atomic I adsorbed on Ir(111) precovered with 2.9 CH2CHCH2 per nm², 1.03 nm² cell by rev-vdW-DF2 (remark: this method missed its lab check on clean surfaces) → adsorption energy (negative if bound) -2.90 eV, change in adsorption energy from the clean surface (positive if weaker) 0.22 eV
MoCl4 adsorbed on Si-terminated tetragonal MoSi2(112) precovered with 5.6 I per nm², 1.24 nm² cell by rev-vdW-DF2 (remark: this method missed its lab check on clean surfaces; the surface itself rearranges; the layer rearranges into a higher form than its reference, and a lower one may exist; the search may have missed a lower arrangement of the layer) → adsorption energy (negative if bound) -0.70 eV
NH$_{3}$ on Ru(0001) with 5.9 preadsorbed Cl atoms per nm², lateral cell area: 1.02 nm² by optB88-vdW//rev-vdW-DF2 (remark: the same calculation in rev-vdW-DF2 missed its lab check on clean surfaces) → adsorption energy (negative if bound) -1.49 eV, change in adsorption energy from the clean surface (positive if weaker) -0.32 eV